## OH-covered bixbyite In₂O₃(111), bridging OH site density 3.4 per nm², reaction O-H* + InBr3 → O-InBr2* + HBr (first ligand exchange), 1.78 nm² cell
ωB97M-V//r2SCAN+rVV10 results
remark: not checked against measurements
adsorption energy before reaction (negative if bound): -2.58 eV
reaction energy (from the separated reactants to the separated products): -0.24 eV
reaction energy (from the separated reactants to the separated products, at the best site found): -0.53 eV
reaction energy (from the separated reactants to the adsorbed products, before desorption): -0.60 eV
desorption energy of the gaseous product: 0.36 eV